compound & symmetry & case & functional & vacuum work function [eV] \\
\hline
Pt2GaSi & P21/m & (001) surface, 6.2 Å film & MS1 & 3.90 \\